Calculated properties

* tetragonal Mg$_{4}$Pd$_{3}$In (#123): PET-OMat-S (machine-learned potential) (remark: doubtful: it relaxed to a cell whose proportions differ from the given one's by over 8%) formation energy from the elements -0.6 eV/atom